DFT results

- CdCl2-type cadmium bromide, two-dimensional structure, layer count 2: hybrid DFT (HSE06) conduction band minimum below the vacuum level 3.8 eV
- PtAu in R-3m, no. 166, (10-10) face, 6.5-Å-thick slab: DFT (r2SCAN) (remark: doubtful: it includes the strain energy of another functional's geometry) surface energy σ 1.4 J/m2
- YScGa2O6 in R3, no. 146: DFT (r2SCAN) computed band gap Eg 4.2 eV
- PbZrS2F2 in P4mm, no. 99, two-dimensional structure, layer count 3: MACE-MPA-0+D3(BJ) (machine-learned potential) cleavage energy Ecl 1.1 J/m2
- ordered Cs0.5Rb0.5H in R-3m, no. 166, (11-20) face, 6.6-Å-thick slab: PBE+D3(BJ) computed minimum direct energy gap 2.024 eV
- CuPt-ordered GaAs0.5Sb0.5 in R3m, no. 160, (11-20) face, 8.5-Å-thick slab: RPBE (remark: doubtful: it includes the strain energy of another functional's geometry) surface energy σ 0.3 J/m2
- Fe4B3 in C2/c, no. 15: DFT (PBE) net magnetic moment μ 0.9 μB per atom
- KCu4Se3 in P4/mmm, no. 123, neutral Cu monovacancy (V_Cu), 32-atom host supercell, chemical potentials taken from the elemental phases: PET-OMAD-S (machine-learned potential) E_form 0.1 eV
- ZrGa3 in I4/mmm, no. 139, (100) face, 5.9-Å-thick slab: DFT (PBE) mean NN distance 2.760 Å, distance between the top and bottom atomic planes of the slab 3.926 Å, separation of the closest pair of atoms 2.751 Å
- BiSbTe3, two-dimensional structure: hybrid DFT (HSE06) ionization potential 5.6 eV
- IrPd in R-3m, (11-20) surface, 8.2 Å film: DFT (PBEsol) mean NN distance 2.613 Å, distance between the top and bottom atomic planes of the slab 6.866 Å, separation of the closest pair of atoms 2.530 Å
- FeNi6 in C2/m, no. 12: PET-OMat-S (machine-learned potential) volume per atom 11 Å^3/atom